First-principles data

Formula	Space group	Theory	Lowest optical phonon frequency at Γ (imaginary shown as negative) [cm^-1]
Sr2O5I	C2	SevenNet-0 (machine-learned potential)	102.8